Calculated properties

| Formula | Symmetry | Case | Theory | Remark | E_vac − EF [eV] |
|---|---|---|---|---|---|
| MgV2Rh3 | P4/mmm | (101) facet, 10.9 Å film | HSE06 | - | 4.1 |
| RuPtNi2Al4 | P4mm | (110) facet, 10.6 Å film | HSE06 | - | 4.8 |
| Ta4Mo | I4/m | (100) surface, 18.2 Å film | r2SCAN | - | 4.0 |
| TiNi4 | I4/m | (110) facet, 11.9 Å film | MS1 | - | 4.3 |
| Au4In2Sb | R-3m | (11-20) surface, 7.2 Å film | PBEsol | - | 4.4 |
| BaNiGa3 | I4mm | (100) surface, 8.8 Å film | r2SCAN+rVV10 | - | 3.4 |
| Sc2ZnGa | - | (110) slab, about 9 Å thick, with Al for the outermost Ga | GAM | - | 3.6 |
| FeRh2Sn | I4/mmm | (100) surface, 4.1 Å film | HSE03 | - | 4.3 |
| SrPd2P4 | I4/mmm | (100) facet, 10.3 Å film | mBEEF | - | 4.6 |
| BaLaSi2 | Cmcm | (100) surface, 6.8 Å film | r2SCAN | - | 3.1 |
| TiIr3 | P63/mmc | (10-11) facet, 9.6 Å film | SG4 | - | 4.6 |
| Ru2Co | P-3m1 | (0001) surface, 18.9 Å film | LDA | doubtful | 5.6 |